Computed values

When Ti(CH3)Cl3 on Ti-covered, Si-terminated TiSi2(111) (C54 phase, Ti coverage 17.6 nm⁻²) (in-plane cell area 1.36 nm²) is calculated with rev-vdW-DF2 (remark: this method missed its lab check on clean surfaces; the program warned about an electronic state; it may split as it lands), the chemisorption or physisorption energy (negative if bound) is -5.53 eV.
When SiH2I2 adsorbed on Si-terminated PtSi(011) (axes b < a < c) precovered with 4.4 PF3 per nm² (in-plane cell area 1.58 nm²) is calculated with RPBE//rev-vdW-DF2 (remark: the same calculation in rev-vdW-DF2 missed its lab check on clean surfaces; the layer has a lower arrangement that the search missed; the search may have missed a lower arrangement of the layer), the chemisorption or physisorption energy (negative if bound) is 0.49 eV.
When SiH2Cl2 adsorbed on Si-terminated IrSi(011) (axes b < a < c) precovered with 4.4 PF3 per nm² (1.57 nm² cell) is calculated with r2SCAN+rVV10//rev-vdW-DF2 (remark: the same calculation in rev-vdW-DF2 missed its lab check on clean surfaces), the chemisorption or physisorption energy (negative if bound) is -0.37 eV.
When Si2H6 on 1 ML CH3-capped Si(111) (one CH3 atop each top Si) (coverage 0.87 × 10¹⁴ cm⁻², molecular state) is calculated with rev-vdW-DF2//r2SCAN+rVV10 (remark: not checked against measurements), the E_slab+ads − E_slab − E_ads,free is -0.22 eV.
When (CH3)2NNH2 adsorbed on Mo(110) precovered with 4.5 N(CH3)2 per nm² (1.12 nm² cell) is calculated with RPBE//rev-vdW-DF2 (remark: the same calculation in rev-vdW-DF2 missed its lab check on clean surfaces; the layer rearranges into a higher form than its reference, and a lower one may exist), the chemisorption or physisorption energy (negative if bound) is 1.03 eV and the coverage-induced change in adsorption energy from the clean surface (positive if weaker) is 1.65 eV.
When iPrOH adsorbed on α-cristobalite SiO2(101) with 4.9 F per nm² (coverage 0.61 × 10¹⁴ cm⁻², molecular state) is calculated with HSE06-D3//r2SCAN+rVV10 (remark: not checked against measurements), the E_slab+ads − E_slab − E_ads,free is -0.48 eV.
When BuSH adsorbed on bare monoclinic HfO2(-111) (coverage 0.76 × 10¹⁴ cm⁻², molecular state) is calculated with ωB97M-V//r2SCAN+rVV10 (remark: not checked against measurements), the E_slab+ads − E_slab − E_ads,free is -1.33 eV.
When SiH3N(CH3)2 adsorbed on Si-terminated tetragonal MoSi2(112) precovered with 3.6 (Cp) per nm² (in-plane cell area 1.65 nm²) is calculated with rev-vdW-DF2 (remark: this method missed its lab check on clean surfaces; the search may have missed a lower arrangement of the layer), the chemisorption or physisorption energy (negative if bound) is -0.39 eV.